Calculated properties

PBEsol run on SiO₂(101) (α-cristobalite, 4.9 single silanols/nm²), band of the rock of CH3 bonded to C (the 2nd highest in wavenumber of 5 such; 2 modes per cell) at the reacting site after the step O-HfCl3* + tBuOH → O-HfCl2(OtBu)* + HCl (earlier: HfCl4 binds at O-H and loses Cl as HCl), computational cell 1.6 nm² in area (remark: not checked against measurements; the product may have lower forms; rough, from few k-points) finished: IR band intensity per simulation cell (sum over both field directions parallel to the surface) = 30 km/mol
r2SCAN run on wurtzite AlN (P63mc), Ca on Al's site next to interstitial H, net spin 1 μB at charge +1 and 0 μB at charge 0 (remark: from an extrapolated curve; such barriers missed their lab check, and real ones can be far lower) finished: Marcus barrier for hole capture in charge state 0 = 0.12 eV
r2SCAN+rVV10 run on orthorhombic Sb₂Se₃, Wᵢ finished: QTAIM charge of the W atom with the defect in the +6 charge state = 1.45 e, QTAIM charge of the W atom with the defect in the +5 charge state = 1.39 e, QTAIM charge of the W atom with the defect in the +4 charge state = 1.30 e, QTAIM charge of the W atom with the defect in the +3 charge state = 1.17 e, QTAIM charge of the W atom with the defect in the 0 charge state = 0.94 e, QTAIM charge of the W atom with the defect in the -1 charge state = 0.91 e
r2SCAN run on gallium nitride GaN, (Mg_{Ga} + Be_{Ga}) complex, total spin moment of 1 μB in the +1 charge state and 0 μB in the 0 charge state (remark: one charge is never the lowest (negative U); the spin is unsure; one charge would lose its carrier to a band; such values missed their lab check) finished: energy of the effective phonon mode at charge +1, 1D configuration coordinate for the +1/0 transition = 48 meV, Franck–Condon energy EFC in final charge state 0, from the ground-state geometry of initial charge state +1 = 1.05 eV, mean number of phonons emitted (Huang–Rhys factor) on relaxing in charge state 0 from the charge +1 geometry = 24, energy of the effective phonon mode at charge 0, 1D configuration coordinate for the +1/0 transition = 41 meV, emission FWHM at 0 K for electron capture in charge state +1 = 0.56 eV
r2SCAN molecular dynamics run on initially adsorbate-free p(2×2) asymmetric-dimer Si(100) slab with Cl added at an areal density of 10.2 nm⁻², one impact of a neutral 25 eV Kr atom, normal incidence, aim point 0.1 Å from the highest-lying Si, line–atom distances 1.85 Å (Cl, 1.0 Å above top) and 0.10 Å (Si, at top), 0 K slab, depth = distance below the highest host atom, negative when above (remark: one trajectory, not a mean) finished: nearest-neighbor distance dNN of the projectile at 77.1 fs = 2.28 Å, nearest-neighbor distance dNN of the projectile at 119.1 fs = 3.28 Å, nearest-neighbor distance dNN of the projectile at 245.1 fs = 3.49 Å, nearest-neighbor distance dNN of the projectile at 371.1 fs = 3.17 Å, nearest-neighbor distance dNN of the projectile at 497.1 fs = 3.86 Å, nearest-neighbor distance dNN of the projectile at 623.1 fs = 4.21 Å
r2SCAN+rVV10 run on Cu(111)/double-layer graphene coincidence interface containing F, lowest-energy site, 1 solute per 0.66 nm², 12:13 surface-cell match, 16.1° rotation, graphene strained -1.5% and -1.5% (remark: an idealized interface, with no sites tried inside the graphene) finished: r_min(F–Cu) measured from the solute = 1.99 Å, r_min(F–C) measured from the solute = 2.65 Å, net Bader charge of the F solute = -0.74 e, Voronoi volume of the F solute = 12.4 Å3
G0W0@ωB97X-D3(BJ)//ωB97X-D3(BJ) run on gaseous SiCl3(NEt2), name: trichloro(diethylamino)silane finished: binding energy of occupied level 1, counted from the highest, with levels of like energy grouped = 9.2 eV, binding energy of occupied level 2, counted from the highest, with levels of like energy grouped = 11.6 eV, binding energy of occupied level 3, counted from the highest, with levels of like energy grouped = 11.9 eV, binding energy of occupied level 4, counted from the highest, with levels of like energy grouped = 12.1 eV, binding energy of occupied level 5, counted from the highest, with levels of like energy grouped = 12.7 eV, binding energy of occupied level 6, counted from the highest, with levels of like energy grouped = 12.8 eV
PBEsol run on Cu(100) (clean), band of the antisymmetric Si-C stretch of CH3 bonded to Si (mixed with the rock of CH3 bonded to Si; 2 modes per cell) at the reacting site after the step SiMe3(NMe2) → SiMe3* + NMe2*, computational cell 1.0 nm² in area (remark: such values missed their lab check in r2SCAN+rVV10; the product may have lower forms) finished: intensity-weighted band center in the harmonic approximation = 645 cm^-1
r2SCAN+rVV10 run on H-passivated InP(001) 2×2 surface, reaction Sb2(g) → Sb2* (adsorption of a growth species), one H on every surface dimer, 1.39 nm² simulation cell (remark: not checked against measurements) finished: adsorption energy, negative values indicate binding = -1.24 eV
RPBE//rev-vdW-DF2 run on the reaction Si2H6* → 2 SiH3* on Ni-terminated δ-Ni2Si(100) (axes b < a < c) precovered with 13.4 Si per nm², 1.05 nm² cell (remark: not checked against measurements; the surface itself rearranges) finished: ΔE_rxn (species adsorbed separately) = -1.51 eV
ωB97X-D3(BJ) run on gas-phase reaction Ir(Me-amd)(CO)₂ + Si₂H₆ → Ir(Me-amd)(SiH₃)₂(CO)₂, Me-amd: N,N'-dimethylacetamidinate finished: change in entropy from reactants to products at 298 K and 1 bar = -171.3 J/(mol K), vibrational zero-point term in ΔrH = 8.0 kJ mol⁻¹
r2SCAN run on N on O's site with added H near the interface of amorphous Al2O3 on ZnO(11-20), depth in ZnO = 2.3 Å, relative to interface 1 (remark: one site in one model; the passivant doesn't stay bonded at the defect; not checked against measurements) finished: binding energy Eb referenced to an isolated H atom, positive for a bound state, with the defect charge unchanged at +3 = 3.53 eV, binding energy Eb referenced to an isolated H atom, positive for a bound state, with the defect charge unchanged at +1 = 4.29 eV, hydrogen binding energy referenced to the free atom (Fermi energy at the ZnO valence-band maximum, positive if favourable) = 3.67 eV
r2SCAN run on β-Ga₂O₃, (Zn_{Ga} + Sn_{Ga}) complex, q = 0, 6-fold coordinated Ga site, host Ga–O bond lengths 1.94–2.07 Å (remark: such values missed their lab check, which had only other elements) finished: Ga 2p initial-state CLS (binding-energy scale, perfect-crystal reference) of one atom at a distance of 2.8 Å from the defect centre = 0.00 eV, Ga 2p initial-state CLS (binding-energy scale, perfect-crystal reference) of one atom at a distance of 4.0 Å from the defect centre = -0.17 eV, Ga 2p initial-state CLS (binding-energy scale, perfect-crystal reference) of one atom at a distance of 4.5 Å from the defect centre = -0.26 eV, Ga 2p initial-state CLS (binding-energy scale, perfect-crystal reference) of one atom at a distance of 4.7 Å from the defect centre = 0.19 eV
r2SCAN run on a-In–Ga–Zn–O with cation ratio In:Ga:Zn = 1:4:1, O atom (neighbours Ga at 1.81 Å (which has 4 O), Zn at 1.92 Å (4 O), Ga at 1.97 Å (3 O); 3.49 Å from the defect) at an O vacancy with one H 3.1 Å away (charge -1; as H on metal; the missing O was bonded to 3 Ga; the metals nearest to the vacant site are Ga at 1.6 Å, Ga at 2.3 Å, Ga at 2.6 Å, Ga at 3.0 Å and Zn at 3.2 Å) (remark: not checked against measurements; a learned potential made the glass; it may ionize in a larger cell; metals trap two of the electrons, and in HSE06 such forms are almost never as stable as charge +1; includes a lasting rearrangement of the glass; without the cell's charged background, about 0.2 eV higher per unit of positive charge; with the core hole its sign may differ) finished: initial-state ΔBE(O 1s) vs. the O mean in the defect-free film = -0.08 eV, O 1s binding energy shift without final-state effects, relative to the same atom in the absence of the defect = -0.51 eV
r2SCAN run on a-In–Ga–Zn–O with cation ratio In:Ga:Zn = 2:3:1, O atom (bonded to 1 In and 2 Ga; to 3 Ga without the defect; 1.45 Å from the defect) at an O vacancy (charge +2; the missing O was bonded to 1 In and 2 Ga; nearest metals In at 1.9 Å, Ga at 2.5 Å, Ga at 2.6 Å, Ga at 3.0 Å and Ga at 3.3 Å) (remark: not checked against measurements; a learned potential made the glass; without the cell's charged background, about 0.2 eV higher per unit of positive charge; with the core hole its sign may differ) finished: initial-state ΔBE(O 1s) vs. the O mean in the defect-free film = 0.32 eV, O 1s binding energy shift without final-state effects, relative to the same atom in the absence of the defect = -0.23 eV
harmonic transition-state theory on rev-vdW-DF2 run on cyclo[C(O)CCHCHCHCH]_ads → cyclo[CCCHCHCHCH]_ads + O_ads at the iridium (100) surface (remark: this method missed its lab check on barriers) finished: log₁₀ of the forward rate constant kf (s⁻¹) at 200 °C = 0.1, log₁₀ of the forward rate constant kf (s⁻¹) at 300 °C = 2.6, log₁₀ of the forward rate constant kf (s⁻¹) at 400 °C = 4.3, log10 of the reverse rate constant in s⁻¹ at 300 °C, per site at unit coverages = -1.9
r2SCAN on r2SCAN+rVV10 geometries run on bare (0001)-oriented β-Si₃N₄ surface, Ti atom (in C6H18N3Ti; bonded to 3 N, and to 3 N of the surface) of reacted Ti(NMe2)4 (split into C6H18N3Ti (on N and Si) and C2H6N (on Si)), surface coverage 0.67 nm⁻² (remark: the surface is metastable, as it has a lower form; other products may be lower) finished: ground-state partial charge on Ti from Bader analysis = 2.08 e
RPBE//rev-vdW-DF2 run on reaction Ru(tmm)(CO)3* → Ru(tmm)(CO)2* + CO* on Al-terminated RuAl(100) precovered with 14.9 Al per nm², 1.61 nm² cell, tmm: trimethylenemethane (remark: the surface itself rearranges; an adsorbed state may be short-lived; the saddle has no imaginary mode on a rigid slab; the layer is metastable; the reactant is unbound in this method, so this means little; the top lies below the separated reactants or products) finished: activation energy from the adsorbed reactant = -0.03 eV
r2SCAN on HSE06 geometries run on 3C-SiC (F4̄3m, No. 216), Fe_{Si}, 3C polytype, charge 0, spin 2, about C3v symmetry, nucleus: C with 4 Si at 1.88 to 1.89 Å, 4.75 Å from the atom with the most spin, mean of 3 alike (remark: may be spin-contaminated; in a test radical the isotropic part was over 25% off the all-electron value) finished: ¹³C Fermi contact term a = 1.40 MHz, axial component b of the carbon-13 hyperfine tensor (A∥ = a + 2b) = 0.25 MHz
LDA run on polar orthorhombic (Pca21) Hf₀.₇₅Zr₀.₂₅O₂ with Sr on 3.12% of the cation sites and compensating vacancies on 1.56% of the O sites, zero stress, one Hf₂₃Zr₈SrO₆₃ SQS supercell, coherent switching path through the t-phase (remark: not checked against measurements) finished: switching barrier Eb = 58.2 meV per formula unit, energy difference between the reversed and initial states at fixed dopant positions = 26.9 meV per formula unit, Psp (half the switching charge along c) = 51.8 μC/cm2
HSE06 run on Ge, Cu_{Ge}, at the measured lattice, charge -1, spin 1, about C3v symmetry, nucleus: Ge with 1 Cu at 2.31 Å and 3 Ge at 2.45 Å, 2.31 Å from the atom with the most spin (remark: the ground state is unsure; probably depends on the cell's size; sensitive to the k-mesh) finished: net unpaired spin inside the atomic Voronoi polyhedron = 0.006 electrons, integrated s spin density inside the atomic PAW sphere = -0.003 electrons, site-projected net spin of p character (PAW sphere) = -0.003 electrons, d-orbital spin population in the atom's PAW sphere = 0.005 electrons
LAK on r2SCAN geometries run on a-In–Ga–Zn–O with cation ratio In:Ga:Zn = 1:1:2, O atom (bonded to 1 In, 1 Ga and 1 Zn; 3.84 Å from the defect) at an O vacancy holding one H (charge -1; as H on metal; the missing O was bonded to 1 In, 1 Ga and 2 Zn; nearest metals In at 1.6 Å, Ga at 1.6 Å, Zn at 2.5 Å, Ga at 2.9 Å and Zn at 2.9 Å) (remark: such values missed their lab check; a learned potential made the glass; metals trap two of the electrons, and in HSE06 such forms are almost never as stable as charge +1) finished: ¹⁷O quadrupole coupling C_Q (eQV_zz/h) = 4.44 MHz
HISS run on monoclinic HfO₂, (Liᵢ + Sn_{Hf}) complex, total spin moment of 0 μB in the +1 charge state and 1 μB in the 0 charge state (remark: one charge is never the lowest (negative U); this method missed its lab check) finished: trap level Et − Ev (1+/0) = 5.33 eV, donor ionization energy (1+/0) = 1.24 eV
BEEF-vdW on rev-vdW-DF2 geometries run on hydroxylated α-Al2O3(1-102), with 4.1 terminal OH and 4.1 bridging OH per nm², ordered monolayer of the silanetriol C8H20O3Si (O-H* + R-Si(OH)3 → O-Si(OH)2R* + H2O, R = octyl), 4.11 molecules per nm², 1 per cell (remark: not checked against measurements; the silanes aren't cross-linked; protons moved, so the layer isn't quite the equation's product) finished: reaction energy per molecule relative to the uncoated surface and gas-phase molecules (negative = favorable) = -1.75 eV